r2SCAN run on Y4RhSe3 (Cmmm) finished: bulk modulus B = 72 GPa
r2SCAN run on MnFeGa2 (P4/mmm) finished: bulk modulus B = 122 GPa
r2SCAN run on Mn3Pt (P-4m2) finished: bulk modulus B = 122 GPa [expt.: Mn3Pt (Pm-3m): bulk modulus 111 GPa]
r2SCAN+rVV10 run on KBaMn3As3 (P4/nmm) finished: bulk modulus B = 42 GPa
r2SCAN run on 3R beta-CuSCN (R3m) finished: bulk modulus B = 53 GPa
r2SCAN run on Ti2MoN4 (Cmmm) finished: bulk modulus B = 229 GPa
r2SCAN run on Ca3B2N4 (R-3m) finished: bulk modulus B = 93 GPa
r2SCAN+rVV10 run on Li2Mg(CO3)2·2H2O (P2_1/c) finished: bulk modulus B = 59 GPa